Ir2SrSi2 [I4/mmm, No. 139] / PET-OMAD-S (machine-learned potential) (remark: without LO-TO splitting) / highest Γ-point phonon frequency 394 cm⁻¹
Sc3Se2S2 [C2/m, No. 12] / MACE-MPA-0 (machine-learned potential) (remark: without LO-TO splitting) / highest Γ-point phonon frequency 294 cm⁻¹
WMo8 [I4/mmm] / PET-OMat-S (machine-learned potential) (remark: without LO-TO splitting) / highest Γ-point phonon frequency 255 cm⁻¹
Ni7Ti [P-6m2, No. 187] / PET-OMat-S (machine-learned potential) (remark: without LO-TO splitting) / highest Γ-point phonon frequency 287 cm⁻¹
GaAl5P5As [Pmm2, No. 25] / GFN1-xTB (tight binding) (remark: without LO-TO splitting) / highest Γ-point phonon frequency 419 cm⁻¹
AlGa3NSb3 [R3m, No. 160] / SevenNet-l3i5 (machine-learned potential) (remark: without LO-TO splitting) / highest Γ-point phonon frequency 649 cm⁻¹
CoTiHfSi2 [I-4m2, No. 119] / PBEsol (remark: without LO-TO splitting) / highest Γ-point phonon frequency 550 cm⁻¹
Al4Cu2Rh [Cmmm, No. 65] / HSEsol (remark: without LO-TO splitting) / highest Γ-point phonon frequency 380 cm⁻¹
Mn2Cu2N [P4/mmm] / MACE-MPA-0 (machine-learned potential) (remark: without LO-TO splitting) / highest Γ-point phonon frequency 547 cm⁻¹
MgHg4Se2Te3 [R3m, No. 160] / MACE-MPA-0 (machine-learned potential) (remark: without LO-TO splitting) / highest Γ-point phonon frequency 226 cm⁻¹
Zn3Cu2Ni3 [Immm, No. 71] / PET-OMat-S (machine-learned potential) (remark: without LO-TO splitting) / highest Γ-point phonon frequency 261 cm⁻¹
Co3PtCu [R3m] / SevenNet-0 (machine-learned potential) (remark: without LO-TO splitting) / highest Γ-point phonon frequency 260 cm⁻¹
Sn4SO7 [R3, No. 146] / MACE-MPA-0 (machine-learned potential) (remark: without LO-TO splitting) / highest Γ-point phonon frequency 583 cm⁻¹
Al2NiMn [P4/mmm, No. 123] / MACE-MPA-0 (machine-learned potential) (remark: without LO-TO splitting) / highest Γ-point phonon frequency 275 cm⁻¹
ordered Hg0.4Zn0.6S [R3m, No. 160] / PBEsol (remark: without LO-TO splitting) / highest Γ-point phonon frequency 335 cm⁻¹
Pd3AuY2 [P4mm, No. 99] / SevenNet-0 (machine-learned potential) (remark: without LO-TO splitting) / highest Γ-point phonon frequency 160 cm⁻¹